r2SCAN+rVV10 predicts that trigonal Fe$_4$SiTe$_2$Ti$_3$ (space group P3m1, #156) has a calculated band gap of 0.9 eV. HSE06 hybrid DFT predicts that tetragonal ordered AuIn$_{0.5}$Ga$_{0.5}$Te$_2$ (space group I-4, #82) has a calculated band gap of 1.5 eV. DD-r2SCANH with spin-orbit coupling predicts that rhombohedral Al$_2$MgSe$_4$ (space group R-3m, #166) has a calculated band gap of 2.6 eV. HSE06 hybrid DFT gives orthorhombic AcBiO$_4$ (space group Cmcm, #63) a calculated band gap of 1.4 eV. G0W0 with spin-orbit coupling gives monoclinic MgO$_6$Sr$_2$Te (space group C2/m, #12) a calculated band gap of 5.6 eV. HSE06 hybrid DFT gives monoclinic ordered AgInTe$_{1.5}$Se$_{0.5}$ (space group C2, #5) a calculated band gap of 0.9 eV. HSE06+D3 predicts that tetragonal AuCdCuSiTe$_4$ (space group I-4, #82) has a calculated band gap of 1.2 eV. r2SCAN meta-GGA predicts that hexagonal CMnN$_2$Si$_2$ (space group P6$_3$mc, #186) has a calculated band gap of 2.2 eV.